At the GGA-PBEsol level, Ga4AgIr3Sr2 [P-4m2, No. 115] shows a DOS near EF (about ±0.4 eV) of 0.474 states/eV per atom.
At the r²SCAN level, Al2NbTa3Mo2C6 [Pm, No. 6] shows a DOS near EF (about ±0.4 eV) of 0.358 states/eV per atom and a ΔE_mix vs. R3m MoNb2AlC3 and R3m MoTa2AlC3 of -5.172 meV per atom.
According to HISS, Ag3Pt [P-6m2, No. 187] has a DOS near EF (about ±0.4 eV) of 0.266 states/eV per atom.
According to vdW-DF2, Ir on the Co site in CoLa4Mg [F-43m, No. 216] (1 in 4) has a DOS near EF (about ±0.4 eV) of 1.171 states/eV per atom.
At the r²SCAN level, Pd on the Pt site in Al3CuNi3Pt [P4mm, No. 99] (1 in 4) shows a DOS near EF (about ±0.4 eV) of 0.410 states/eV per atom.
According to SCAN+rVV10, Cl on the C site in Nb2CN [P63/mmc, No. 194] (1 in 8) has a DOS near EF (about ±0.4 eV) of 0.389 states/eV per atom.
At the HSE level, a neutral Au vacancy in BaAu2AgGa [I-4m2] (25-atom cell) shows a DOS near EF (about ±0.4 eV) of 0.402 states/eV per atom.
According to TASK, Mo6Nb5Ti [Immm, No. 71] has a DOS near EF (about ±0.4 eV) of 0.798 states/eV per atom.
At the GGA-PBEsol level, Mo2Ta2CN3 [P3m1, No. 156] shows a DOS near EF (about ±0.4 eV) of 0.314 states/eV per atom.
According to HSE, V2WTaC4 [P2/m, No. 10] has a DOS near EF (about ±0.4 eV) of 0.375 states/eV per atom.
At the r²SCAN level, Mg substituting for Zn (site 2 of 2) in CaZn [P63/mmc] (1 in 16) shows a DOS near EF (about ±0.4 eV) of 0.719 states/eV per atom.
At the DFT-LDA level, SnIr4Sr2Sb3 [C222, No. 21] shows a DOS near EF (about ±0.4 eV) of 0.563 states/eV per atom.
At the GGA-PBEsol level, Mn on the Nb site in D022 niobium trialuminide (1 in 9) shows a DOS near EF (about ±0.4 eV) of 0.190 states/eV per atom, an electron spin polarization in an energy window around EF of 7.69 %, a net spin magnetization integrated over the cell of 1.827 μ_B and a largest single-site spin moment (m_max) of 2.102 μ_B.
According to GGA-PBEsol, Pd substituting for Rh (11-fold site) in ZrRh5Si [P4/mmm] (1 in 20) has a DOS near EF (about ±0.4 eV) of 0.855 states/eV per atom.
According to rev-vdW-DF2, Na on the Ti site in L12 titanium trialuminide (1 in 8) has a DOS near EF (about ±0.4 eV) of 0.494 states/eV per atom.
At the GGA-PBEsol level, a neutral Y antisite on the Mg site in YLa2MgO [P4/mmm, No. 123] (40-atom cell) shows a DOS near EF (about ±0.4 eV) of 0.841 states/eV per atom.